Compound & Symmetry & Case & Method & Remark & Isotropic ⁹¹Zr hyperfine coupling a [MHz] \\
\hline
m-ZrO$_{2}$ & - & $\mathrm{F_{O}}$-$\mathrm{Si_{Zr}}$ associate, charge 0, spin 1/2, on the O site with 4 Zr at a mean 2.21 Å, about C1 symmetry, nucleus: Zr with 7 O at 2.05 to 2.28 Å, 3.43 Å from the atom with the most spin & r2SCAN on HSE06 geometries & this charge is never the stable one; the isotropic part is numerically unsure by about 3 MHz; the isotropic part lacks core polarization; in a test radical the isotropic part was over 25% off the all-electron value & -6.94 \\
ordered Hf$_{0.5}$Zr$_{0.5}$O$_{2}$ & Pc & $\mathrm{Ga_{Hf}}$-$\mathrm{V_{O}}$ associate, polar orthorhombic phase, Hf and Zr in alternate (001) planes, charge 0, spin 1/2, on the O site with 2 Hf and 1 Zr at a mean 2.11 Å, about C1 symmetry, nucleus: Zr with 6 O at 2.01 to 2.19 Å, 3.98 Å from the atom with the most spin & DD-PBE0 on HSE06 geometries & this charge is never the stable one; the isotropic part is numerically unsure by about 3 MHz; the isotropic part lacks core polarization & -17.1 \\